{"formula": "Fe2Pd6Ag", "case": "(001) film, about 8 Å thick (on the ordered crystal's own axes), with Mn for the outermost Fe", "xc": "HSE12s", "calculated VBM–CBM gap [eV]": 0.00}
{"formula": "Mn2Rh6B", "sg": "Fm-3m", "xc": "PET-OMat-S (machine-learned potential)", "remark": "without LO-TO splitting", "highest phonon wavenumber at q = 0 (without LO–TO splitting) [cm-1]": 637}
{"formula": "TaPt3Se8", "sg": "P-3m1", "case": "P replacing Se (PSe) (site 2 of 4), substituted fraction x = 1/24", "xc": "r²SCAN+D3(BJ)", "lattice constant a [Å]": 3.671, "lattice constant c [Å]": 21.96, "average distance from the impurity site to the 3 nearest atoms [Å]": 2.368, "change in cell volume per atom [%]": -2.501}
{"formula": "wurtzite ZnSe", "case": "boron on the zinc site, 1 out of 18", "xc": "PBEsol", "remark": "doubtful", "energy of substitution [eV]": 3.25}
{"formula": "GaAl3N2As2", "sg": "Pm", "case": "Sn replacing Al (SnAl) (site 1 of 3), substituted fraction x = 1/12", "xc": "r2SCAN", "lattice constant a [Å]": 5.759, "b [Å]": 3.639, "lattice constant c [Å]": 6.200, "average distance from the impurity site to the 2 nearest atoms [Å]": 2.374, "change in cell volume per atom [%]": 2.798}
{"formula": "Ba2CaF6", "sg": "Immm", "case": "(010) surface plane, film thickness 8.9 Å", "xc": "optB88-vdW", "remark": "doubtful: it includes the strain energy of another functional's geometry", "surface energy γ [J/m2]": 1.63}
{"formula": "CaZnSbH", "sg": "R3m", "case": "(11-20) surface plane, film thickness 8.6 Å", "xc": "r2SCAN", "surface energy γ [J/m2]": 0.53}
{"formula": "BeCu2I4", "sg": "I-42m", "xc": "r²SCAN+D4", "E_form [eV/atom]": -0.58}
{"formula": "KCdBiCl6", "sg": "P312", "case": "(11-20) surface plane, film thickness 6.9 Å", "xc": "AM05", "valence band maximum below the vacuum level [eV]": 7.03}
{"formula": "MnS", "sg": "I-4m2", "case": "Cl replacing S (ClS), substituted fraction x = 1/16", "xc": "HSE06", "remark": "doubtful", "net magnetic moment of the simulation cell (spin only) [Bohr magnetons]": 0.497, "highest spin moment of any atom [Bohr magnetons]": 4.353}
{"formula": "Ca2V2O7", "sg": "C2/m", "case": "(110) surface plane, film thickness 11.2 Å", "xc": "HSE06", "electron affinity χ [eV]": 2.82}
{"formula": "BaMg2Au", "case": "(001) film, about 13 Å thick (on the ordered crystal's own axes), with Cd for the outermost Mg", "xc": "SG4", "electronic density of states near the Fermi level (within about 0.2 eV) [states/eV per atom]": 0.618}
{"formula": "CaZnSn", "sg": "P63mc", "case": "(10-10) surface, 12.0 Å film", "xc": "PBEsol", "electronic density of states near the Fermi level (within about 0.2 eV) [states/eV per atom]": 0.484}
{"formula": "Sn3PtS4Se4", "sg": "P3m1", "xc": "rVV10", "lattice constant a [Å]": 3.796, "lattice constant c [Å]": 22.98}
{"formula": "Mg2Ga", "sg": "P63/mmc", "case": "(0001) surface, 14.4 Å film", "xc": "r2SCAN", "surface energy γ [J/m2]": 0.63}
{"formula": "Cu2Sb2Se5", "case": "neutral Se-on-Cu antisite in a sheet, 36-atom cell", "xc": "HISS", "remark": "doubtful", "work function φ [eV]": 6.15}